{"compound": "gaseous CHCCHCHCCH", "method": "PBE0-D3(BJ)", "μD [D]": 0.00, "HOMO energy [eV]": -6.90, "computed ε_LUMO − ε_HOMO [eV]": 5.08, "zero-point vibration energy [kJ mol⁻¹]": 186.1, "S°(298 K) [J/(mol K)]": 316}
{"compound": "α-cristobalite SiO2(101) with 4.9 single silanols per nm²", "system": "N atom (in C7H13N2Zr; bonded to 2 C and Zr) of the adsorbed product of the step O-Zr(C5H5)(NMe2)2* + NH3 → O-Zr(C5H5)(NH2)(NMe2)* + HNMe2 (earlier: ZrCp(NMe2)3 binds at O-H and loses NMe2 as HNMe2), coverage 0.61 per nm²", "method": "r²SCAN ΔSCF on r²SCAN+rVV10 geometries", "remark": "not checked against measurements; the product may have lower forms", "nitrogen 1s binding energy minus that of nitrogen bonded to 2 carbon atoms and one zirconium atom in gaseous ZrCp(NMe2)3 [eV]": 0.55, "initial-state part of the N 1s shift (relative to N bonded to 2 C and Zr in gaseous ZrCp(NMe2)3) [eV]": 1.06, "final-state (screening) part of the N 1s shift (relative to N bonded to 2 C and Zr in gaseous ZrCp(NMe2)3) [eV]": -0.51}
{"compound": "isolated slab with 8 metal-atom layers built from bulk ferroelectric Pca21 Hf₀.₅Zr₀.₅O₂ in the (001) orientation", "system": "in-plane cell relaxed, areas from the as-cut cell, no adsorbates, polar axis along [001], Hf and Zr on alternating planes, faces identified by the as-cut polarization", "method": "r²SCAN+rVV10", "remark": "not checked against measurements; the film left that phase as it relaxed, and what it became depends on the search", "lower principal in-plane strain from the bulk's lattice (positive if tensile) [%]": -6.98, "higher principal in-plane strain from the bulk's lattice (positive if tensile) [%]": 6.54, "energy gained by relaxing the in-plane lattice [meV per cation]": 134.7}
{"compound": "pair of neutral B and Cd atoms in vacuum", "system": "lowest electronic state found, unrestricted calculation", "method": "scalar-relativistic r²SCAN", "mean-square total spin ⟨S²⟩ at a distance of 0.9 Å": 3.75, "mean-square total spin ⟨S²⟩ at a distance of 1 Å": 3.75, "mean-square total spin ⟨S²⟩ at a distance of 1.1 Å": 3.76, "mean-square total spin ⟨S²⟩ at a distance of 1.2 Å": 3.76, "mean-square total spin ⟨S²⟩ at a distance of 1.3 Å": 3.77, "mean-square total spin ⟨S²⟩ at a distance of 1.4 Å": 3.77}
{"compound": "HfO₂", "space_group": "Pca2₁", "system": "interstitial aluminum (Alᵢ) diffusion, path: the lowest for long-range travel along one line, charge +1", "method": "DFT (r2SCAN)", "remark": "energies and stresses disagree on it; not checked against measurements", "activation volume for migration (positive when the barrier increases with pressure) [Å³]": 1.9}
{"compound": "β-Si₃N₄", "space_group": "P6₃/m", "system": "phosphorus substitutional on silicon, total spin moment of 1 μB in the -2 charge state and 0 μB in the -3 charge state", "method": "DFT (r2SCAN)", "remark": "it has rearranged away from the named sites; one charge is never the lowest (negative U); such values missed their lab check", "PL band width W(0 K) for hole capture by the -3 state [eV]": 0.63}
{"compound": "pseudomorphic Nb on Au(110)", "system": "1 monolayer", "method": "r²SCAN+rVV10", "electronic work function (EWF) [eV]": 4.15, "minimum interatomic distance between the first monolayer and substrate Au [Å]": 2.76, "average Bader charge of the first-layer atoms [e]": 0.93, "top-layer spin magnetic moment per atom (Hirshfeld, absolute value) [μB]": 1.05, "d-band center of the top layer relative to the Fermi level [eV]": 0.07}
{"compound": "H2 adsorbed on Ru(0001) precovered with 9.8 CO per nm²", "system": "1.02 nm² cell", "method": "r²SCAN+rVV10//rev-vdW-DF2", "remark": "the same calculation in rev-vdW-DF2 missed its lab check on clean surfaces", "ΔE_ads (negative for stable adsorption) [eV]": -0.49}
{"compound": "gas-phase electron-impact dissociative ionization RhF₂Cl + e⁻ → Cl⁺ + RhF₂ + 2e⁻", "method": "ωB97M-V//ωB97X-D3(BJ)", "remark": "not checked against measurements", "thermodynamic threshold energy at 0 K [eV]": 14.84}
{"compound": "amorphous In-Ga-Zn oxide (In:Ga:Zn = 1:1:4)", "system": "O atom (neighbours Zn at 1.96 Å (which has 4 O), In at 2.06 Å (5 O), Zn at 2.07 Å (5 O), Zn at 2.24 Å (5 O)), defect-free, quenched sample 3, 1 eV broadening, energy scale calibrated to ZnO's measured peak", "method": "r²SCAN with a full core hole", "remark": "such values missed their lab check; a learned potential made the glass", "oxygen K-edge photoabsorption onset (defined by σ reaching 0.25 Mb) [eV]": 531.33, "centre of gravity of the oxygen K-edge X-ray absorption spectrum over 528–548 eV [eV]": 538.26, "oxygen K-edge absorption peak energy (1st of 2 peaks) [eV]": 534.0, "O K-edge XAS peak position (peak 2 of 2) [eV]": 539.4}
{"compound": "Si(100)-p(2×2) (bare surface, buckled dimers)", "system": "reaction SiHCl3 → SiHCl2* + Cl*, 1.18 nm² supercell, gas pressure 10 Pa", "method": "transition-state theory on HSE06-D3(BJ)//r²SCAN+rVV10", "remark": "r2SCAN+rVV10 missed its lab check on sticking probabilities; a lower path may exist", "log10 of the net rate per site in s⁻¹ at 150 °C, ignoring competing reactions": 4.1, "log10 of the net rate per site in s⁻¹ at 250 °C, ignoring competing reactions": 3.5, "log10 of the net rate per site in s⁻¹ at 350 °C, ignoring competing reactions": 3.0, "log10 of the net rate per site in s⁻¹ at 450 °C, ignoring competing reactions": 2.6}
{"compound": "gas-phase ion-pair formation e⁻ + SH(NEtMe) → SH⁻ + NEtMe⁺ (rearranged) + e⁻", "method": "PBE0-D3(BJ)//ωB97X-D3(BJ)", "remark": "not checked against measurements", "thermodynamic threshold energy at 0 K [eV]": 5.50}
{"compound": "the gas-phase reaction Ti(NMe2)4(AsH3) → Ti(NMe2)4 + AsH3", "method": "ωB97M(2)//PBE0-D3(BJ)", "remark": "not checked against measurements; a ligand is only loosely held", "bond dissociation enthalpy (BDE) at 298 K [kJ mol⁻¹]": 11.4}
{"compound": "conversion of H₂O and SiH₂(GeH₃)₂ to SiH₂(OH)(GeH₃) and GeH₄ in an aqueous medium", "system": "non-ionized species at 1 mol·L⁻¹ in pure water, solvent not modeled explicitly", "method": "ωB97M-V/C-PCM//B3LYP-D4", "remark": "checked against only a few measurements", "Gibbs free energy of reaction at 25 °C [kJ mol⁻¹]": -63.8}
{"compound": "amorphous InGaZnO4 of low density (5.24 g/cm³)", "system": "O atom (neighbours Zn at 1.93 Å (which has 3 O), Zn at 1.94 Å (4 O), Zn at 2.01 Å (4 O), In at 2.26 Å (6 O); 3.41 Å from the defect) at an O vacancy holding one H (charge -1; as H on metal; the missing O was bonded to 2 Ga and 1 Zn; nearest metals Ga at 1.8 Å, Ga at 1.9 Å, Zn at 2.4 Å, Zn at 3.1 Å and Zn at 3.3 Å)", "method": "DFT (r2SCAN)", "remark": "not checked against measurements; a learned potential made the glass; metals trap two of the electrons, and in HSE06 such forms are almost never as stable as charge +1; without the cell's charged background, about 0.2 eV higher per unit of positive charge; with the core hole its sign may differ", "initial-state contribution to the O 1s binding energy shift from the average over O atoms in the defect-free film [eV]": 0.29, "initial-state oxygen 1s core-electron binding energy minus that of the same atom without the defect [eV]": 0.60}
{"compound": "pair of neutral Li and Cu atoms in vacuum", "system": "lowest-lying electronic state obtained", "method": "scalar-relativistic r²SCAN", "energy of the highest occupied orbital at an internuclear distance of 0.07 Å [eV]": -4.40, "energy of the highest occupied orbital at an internuclear distance of 0.1 Å [eV]": -4.35, "energy of the highest occupied orbital at an internuclear distance of 0.125 Å [eV]": -4.31, "energy of the highest occupied orbital at an internuclear distance of 0.15 Å [eV]": -4.25, "energy of the highest occupied orbital at an internuclear distance of 0.2 Å [eV]": -4.12, "energy of the highest occupied orbital at an internuclear distance of 0.25 Å [eV]": -4.01}
{"compound": "a free-standing (101) film of 3 cation layers cut from polar orthorhombic (Pca21) ZrO2", "system": "polar axis c, bare, faces named by its polarization as cut", "method": "r²SCAN+rVV10", "remark": "not checked against measurements; the film left that phase as it relaxed, and what it became depends on the search", "mean d(M–O_2c) at the P⁻ surface [Å]": 2.00, "mean Bader charge qB of oxygen with 2 cation neighbours at the negatively polarised face [e]": -1.24, "mean d(M–O_3c) at the P⁻ surface [Å]": 2.15, "mean Bader charge qB of oxygen with 3 cation neighbours at the negatively polarised face [e]": -1.33}
{"compound": "bare AlN(10-10)", "system": "surface N atom (bonded to 3 Al, and to Mo of the adsorbate; 0.1 Å above the adsorbate-free surface's top heavy atom) beside intact adsorbed MoO2Cl2, coverage 1.08 per nm²", "method": "r²SCAN+rVV10", "remark": "partly dissociated, with a bond stretched by over 18%; at best metastable, as a reacted form is lower", "shortest N–Al bond length [Å]": 1.96, "longest N-Al bond distance [Å]": 1.97, "interatomic distance of the N-Mo bond (substrate to adsorbate) [Å]": 1.94}
{"compound": "N atom adsorbed on the Si-terminated CoSi₂(111) surface", "method": "r²SCAN+rVV10//rev-vdW-DF2", "remark": "the same calculation in rev-vdW-DF2 missed its lab check; the surface itself rearranges", "formation energy with NH₃(g) and H₂(g) as reference states [eV]": 1.27}
{"compound": "Si–F bond cleavage in SiH₃-F by OH⁻ in aqueous solution", "system": "associative pathway, 3 additional explicit waters, etchant concentration 1 mol/L", "method": "DLPNO-CCSD(T)/CBS//B3LYP-D4 plus ωB97M-V/SMD solvation", "remark": "this method missed its lab check; the change with temperature is unreliable; rough, as its top isn't a saddle", "log₁₀(k_TST/s⁻¹) per bond (80 °C, [etchant] = 1 M)": 7.1}
{"compound": "V_O–S complex near the a-SiO₂/a-InGaZnO₄ interface, model 2", "system": "5.7 angstroms inside the SiO₂ (amorphous) from interface 1", "method": "hybrid DFT (HSE06)", "remark": "one site in one model; this method missed its lab check", "one third of the trace of the 33S hyperfine tensor A, atom with the most spin, charge state +1 [MHz]": 34.1}
{"compound": "bond scission of adsorbed SiHCH₃ that gives CH₃* and SiH* on the Si-terminated (101̄2) surface of NbSi₂", "method": "harmonic transition-state theory on RPBE//rev-vdW-DF2", "base-10 logarithm of the forward reaction rate constant in s⁻¹ at 200 °C": 0.4, "base-10 logarithm of the forward reaction rate constant in s⁻¹ at 300 °C": 2.6, "base-10 logarithm of the forward reaction rate constant in s⁻¹ at 400 °C": 4.1, "base-10 logarithm of the per-site reverse rate constant in s⁻¹ at 300 °C and unit coverages": 2.8}
{"compound": "the reaction RuI* → Ru* + I* on Ru/Si-terminated CsCl-type RuSi(110)", "method": "RPBE//rev-vdW-DF2", "forward activation barrier from the adsorbed reactant [eV]": 0.48}
{"compound": "antipolar orthorhombic (Pbca) Hf0.5Zr0.5O2 with Y on 6.25% of the cation sites and compensating vacancies on 1.56% of the O sites", "system": "clamped to the polar phase's (111) plane at 0% biaxial strain, in its own lowest orientation, one quasi-random Hf15Zr15Y2O63 cell", "method": "DFT (PBEsol)", "remark": "not checked against measurements", "smallest pseudocubic lattice constant [Å]": 5.028, "intermediate axis length of the pseudocubic unit cell [Å]": 5.089, "long-axis lattice parameter of the pseudocubic cell [Å]": 5.244}